Computed values

- melt-quenched amorphous SiMgOxNy (Si:Mg = 66:34, O:N = 48:52): r²SCAN+rVV10 (remark: a learned potential made the glass) mass density 2.888 g/cc, Young modulus 155.667 GPa, average coordination number of the cations 4.304, mean bond length ⟨d⟩ 1.861 Å, E_form -1.964 eV/atom
- melt-quenched amorphous SiScOxNy (Si:Sc = 78:22, O:N = 91:9): r²SCAN (remark: a learned potential made the glass) E_form -2.858 eV/atom
- melt-quenched amorphous LaHfOxNy (La:Hf = 92:8, O:N = 92:8): r²SCAN+rVV10 (remark: a learned potential made the glass) mass density 6.41 g/cc
- melt-quenched amorphous Ge0.29Si0.24Sb0.16Te0.31: r²SCAN+rVV10 (remark: a learned potential made the glass) harmonic phonon specific heat at 100 K 0.188 J/g·K, harmonic phonon specific heat at 150 K 0.226 J/g·K, harmonic phonon specific heat at 200 K 0.247 J/g·K, harmonic phonon specific heat at 250 K 0.259 J/g·K, harmonic phonon specific heat at room temperature 0.267 J/g·K, harmonic phonon specific heat at 400 K 0.275 J/g·K
- melt-quenched amorphous Hf0.78Al0.22O1.89: r²SCAN+rVV10 (remark: a learned potential made the glass) mass density 8.482 g/cc, Young modulus 161.700 GPa, average coordination number of the cations 6.145, mean bond length ⟨d⟩ 2.061 Å, E_form -3.631 eV/atom
- melt-quenched amorphous 83TiO$_{2}$·17Bi$_{2}$O$_{3}$: r²SCAN+rVV10 (remark: a learned potential made the glass) harmonic phonon specific heat at 500 K 0.513 J/g·K, harmonic phonon specific heat at 600 K 0.530 J/g·K
- melt-quenched amorphous Si0.53Zr0.21La0.14P0.12O1.99: r²SCAN+rVV10 (remark: a learned potential made the glass) mass density 3.507 g/cc, Young modulus 71.682 GPa, average coordination number of the cations 4.821, mean bond length ⟨d⟩ 1.917 Å, E_form -3.143 eV/atom
- melt-quenched amorphous Al0.64Hf0.36O1.68: r²SCAN+rVV10 (remark: a learned potential made the glass) mass density 5.945 g/cc, Young modulus 154.467 GPa, average coordination number of the cations 5.249, mean bond length ⟨d⟩ 1.941 Å, E_form -3.414 eV/atom
- melt-quenched amorphous O0.625Al0.25Hf0.125, H at an interstitial site (H_i): HSE (remark: this method failed its lab check; a learned potential made the glass) σ[ε(+1/-1)] over sites, level referenced to the VBM 0.39 eV
- melt-quenched amorphous Ta0.54Lu0.35Al0.11O2.04: r²SCAN+rVV10 (remark: a learned potential made the glass) mass density 8.13 g/cc
- melt-quenched amorphous Sn0.78Ga0.13Zn0.09O1.845: r²SCAN+rVV10 (remark: a learned potential made the glass) harmonic phonon specific heat at 100 K 0.162 J/g·K, harmonic phonon specific heat at 150 K 0.243 J/g·K, harmonic phonon specific heat at 200 K 0.307 J/g·K, harmonic phonon specific heat at 250 K 0.355 J/g·K, harmonic phonon specific heat at room temperature 0.390 J/g·K, harmonic phonon specific heat at 400 K 0.435 J/g·K
- melt-quenched amorphous Sn0.48Zn0.37Ge0.15O1.63: r²SCAN+rVV10 (remark: a learned potential made the glass) harmonic phonon specific heat at 500 K 0.496 J/g·K, harmonic phonon specific heat at 600 K 0.512 J/g·K
- amorphous La2Hf2O7, N on O's site, mean over sites: HSE (remark: this method failed its lab check; a learned potential made the glass) E(0/+1) - E_VBM 2.20 eV, E_CBM - E(0/+1) 3.13 eV, E(-1/0) - E_VBM 2.20 eV, E_CBM - E(-1/0) 3.13 eV, E(-1/+1) - E_VBM 2.20 eV, E_CBM - E(-1/+1) 3.13 eV
- melt-quenched amorphous Hf0.3Nb0.27Ti0.23La0.2O2.035: r²SCAN+rVV10 (remark: a learned potential made the glass) amorphous limit of thermal conductivity (Cahill–Pohl) at room temperature 0.84 W m-1 K-1, high-temperature limit of the Cahill-Pohl minimum thermal conductivity 0.93 W m-1 K-1, longitudinal sound velocity vl 4.72 km s⁻¹, transverse sound velocity 2.33 km s⁻¹
- an amorphous solid of 100.0% C by atoms, at 3.4 g/cm³: r²SCAN+rVV10 (remark: a learned potential made the glass; the glass is under strong stress) harmonic phonon specific heat at 100 K 0.0329 J/g·K, harmonic phonon specific heat at 150 K 0.113 J/g·K, harmonic phonon specific heat at 200 K 0.241 J/g·K, harmonic phonon specific heat at 250 K 0.401 J/g·K, harmonic phonon specific heat at room temperature 0.572 J/g·K, harmonic phonon specific heat at 400 K 0.898 J/g·K
- melt-quenched amorphous Hf0.8Si0.2O2: r²SCAN+rVV10 (remark: a learned potential made the glass) mass density 7.994 g/cc, Young modulus 138.710 GPa, average coordination number of the cations 5.828, mean bond length ⟨d⟩ 2.036 Å, E_form -3.559 eV/atom
- amorphous Sn71Mg29 oxide: r²SCAN+rVV10 (remark: a learned potential made the glass) average Z*(Mg) 2.14 e, average Z*(O) -2.02 e, average Z*(Sn) 4.00 e
- melt-quenched amorphous Ge0.17Sb0.18Te0.65: a learned potential mass density 5.731 g/cc, atomic density 29.447 atoms/nm³, mean number of nearest neighbours per atom 2.970
- melt-quenched amorphous SiLaZrOxNy (Si:La:Zr = 55:26:19, O:N = 65:35): r²SCAN+rVV10 (remark: a learned potential made the glass) harmonic phonon specific heat at 500 K 0.578 J/g·K, harmonic phonon specific heat at 600 K 0.608 J/g·K
- melt-quenched amorphous O0.6667Hf0.3333, substitutional N on the O site (N_O), site average: r²SCAN (remark: the same calculation in HSE06 failed its lab check; a learned potential made the glass) E(0/+1) - E_VBM 1.20 eV, E(-1/0) - E_VBM 1.17 eV, E(-1/+1) - E_VBM 1.19 eV
- melt-quenched amorphous SiAlOxNy (Si:Al = 52:48, O:N = 65:35): r²SCAN+rVV10 (remark: a learned potential made the glass) mass density 2.871 g/cc, Young modulus 154.327 GPa, average coordination number of the cations 4.170, mean bond length ⟨d⟩ 1.760 Å, E_form -2.327 eV/atom
- melt-quenched amorphous SiSrTiOxNy (Si:Sr:Ti = 48:47:5, O:N = 61:39): a learned potential mass density 3.722 g/cc, atomic density 66.767 atoms/nm³, average coordination number of the cations 5.343
- melt-quenched amorphous Nb0.57Ti0.43O2.285: r²SCAN+rVV10 (remark: a learned potential made the glass) average Z*(Nb) 6.35 e, average Z*(O) -2.59 e, average Z*(Ti) 5.25 e
- melt-quenched amorphous B–C–N–H (44 at.% B, 8 at.% C, 30 at.% N and 18 at.% H, ρ = 1.921 g/cm³): r²SCAN (remark: a learned potential made the glass) low-frequency dielectric constant 5.939